Computed values

carbon (space group Fd-3m), substitutional O (O_C), charge -1, Cs but nearly C2v symmetry, atom: the defect's O, with 2 C as neighbours
functional: DFT-r2SCAN
C–O–C valence angle: 127 deg